Computed values

| Crystal | Space group | Case | Method | Remark | Result |
|---|---|---|---|---|---|
| bare Ag(111) | - | ordered monolayer of the carboxylic acid C12H24O2 (R-COOH → RCOO* + ½ H2, R = undecyl), 5.56 molecules per nm², 2 per cell | rev-vdW-DF2 | this kind of calculation missed its lab check; such tilts were far too large | mean tilt of the tails from the surface normal 25.5 degrees |
| the gas-phase oxygen transfer Ir(CH2CHCH2)(CO)2 + N2O → IrO(CH2CHCH2)(CO)2 + N2 | - | - | PW6B95-D3(BJ)//ωB97X-D3(BJ) | the same calculation in ωB97M-V missed its lab check on transition metals' reaction enthalpies | reaction enthalpy at 298 K -32.2 kJ/mol |
| Cl diffusion along the Σ9 (114)[1-10] symmetric tilt grain boundary in fcc Rh | - | - | PBEsol | the same calculation in r2SCAN missed its lab check; may depend on the cell's width | activation energy in the easiest direction minus the bulk's -1.37 eV; activation energy in the easiest direction minus the bulk's, plus the segregation energy -2.19 eV |
| amorphous indium-zinc oxide (1:1 In:Zn) | - | In atom (neighbours O at 2.09, 2.14, 2.17, 2.23 and 2.46 Å; H at 1.83 Å; nearest metal Zn at 2.80 Å; 1.83 Å from the defect) at an O vacancy holding two H (charge 0; as two H on metals; the missing O was bonded to 3 In and 1 Zn; nearest metals Zn at 1.9 Å, In at 2.1 Å, In at 2.2 Å, In at 2.8 Å and In at 3.0 Å) | LAK ΔSCF on r2SCAN geometries | not checked against measurements; a learned potential made the glass | core-level In 3d binding-energy shift (relative to its element's mean in the defect-free film) -0.18 eV |
| α-cristobalite SiO2(101) with a single-silanol density of 4.9 nm⁻² | - | band of the Si-O stretch of OH bonded to Hf and Si (one mode per cell) at the reacting site after the step O-HfBr3* + H2O → O-HfBr2(OH)* + HBr (earlier: HfBr4 binds at O-H and loses Br as HBr), 1.6 nm² cell | PBEsol | not checked against measurements; the product may have lower forms; rough, from few k-points | infrared intensity (per cell, summed over both in-plane directions) 290 km/mol |
| WF6 adsorbed on fluorinated rutile GeO2(110), with 5.6 terminal F and 5.6 bridging F per nm² | - | coverage 0.93 per nm², intact | RPBE-D3//r2SCAN+rVV10 | not checked against measurements; depends on the slab's thickness | adsorption energy (negative if bound) -0.26 eV |
| clean Co(0001) | - | reacted SiI4 (split into Si (on Co) and 4 × I (on Co)), coverage 1.19 per nm² | r2SCAN on r2SCAN+rVV10 geometries | other products may be lower | work function with the adsorbate 4.49 eV |
| hydroxylated hexagonal La2O3(0001), with 10.0 OH per nm² | - | band of the bend of OH bonded to three La (the 3rd highest in wavenumber of 3 such; 2 modes per cell) at the reacting site before the step O-HfCl3* + H2O → O-HfCl2(OH)* + HCl (earlier: HfCl4 binds at O-H and loses Cl as HCl), 1.2 nm² cell | rev-vdW-DF2 | not checked against measurements; one of several forms of this termination; less sure, as it couples to atoms that were held | infrared intensity (per cell, field normal to the surface) 0.9 km/mol |
| SiMe3Cl adsorbed on GaAs(100)-(2×2), ending in As dimers with one H each | - | coverage 0.78 per nm², intact | rev-vdW-DF2//r2SCAN+rVV10 | not checked against measurements | adsorption energy (negative if bound) -0.40 eV |
| β-Si3N4 | - | Si_N-H_i pair, on the N site with 3 Si neighbours at a mean 1.74 Å, net spin 1 μB at charge +1 and 0 μB at charge 0 | DD-r2SCAN | one charge is never the lowest (negative U) | transition level above valence band (+1/0) 1.88 eV; transition level below conduction band (+1/0) 5.07 eV |
| HfZrO4 | Pc | Mg on Hf's site next to Sc on Hf's site, polar orthorhombic phase, Hf and Zr in alternate (001) planes, charge -1, atom: Mg with 7 O at 1.98 to 2.39 Å, part of the defect | PBEsol ΔSCF on r2SCAN geometries | such values missed their lab check, which had only other elements; the frozen core may make Mg's shifts 10 to 20% too large | core-level Mg 2p binding-energy shift (relative to Mg on Hf's site at charge -2) -0.01 eV |
| the reaction Si3H8* → SiH3SiH2SiH2* + H* on Si-terminated NiSi2(111) precovered with 1.7 PF3 per nm² | - | 1.15 nm² cell | RPBE//rev-vdW-DF2 | not checked against measurements; an adsorbed state may be short-lived | reaction energy (each species adsorbed separately) -0.88 eV |